Simulation summary

| Compound | Symmetry | System | Theory | Remark | Result | measured |
|---|---|---|---|---|---|---|
| Ge$_{3}$O$_{8}$Si | Immm | - | PBE | - | hole effective mass (harmonic mean over directions) 1.296 mₑ | - |
| CSi | P3m1 | - | PBE | - | hole effective mass (harmonic mean over directions) 0.560 mₑ | CSi (6H, P63mc): hole mass = 1 m_e (single overall value) |
| BaGeH$_{2}$O$_{4}$ | I$\bar{4}$2d | fixed SrH$_{2}$GeO$_{4}$ cell | PBEsol | doubtful | hole effective mass (harmonic mean over directions) 2.996 mₑ | - |
| Si | C2/m | uniaxially strained by +3.6% along [100], zero transverse strain | PBE | - | hole effective mass (harmonic mean over directions) 0.247 mₑ; strain energy 11.55 meV per atom; uniaxial stress (tension positive) 4.770 GPa | unstrained Si (Fd-3m): hole mass = 0.49 m_e (300 K) |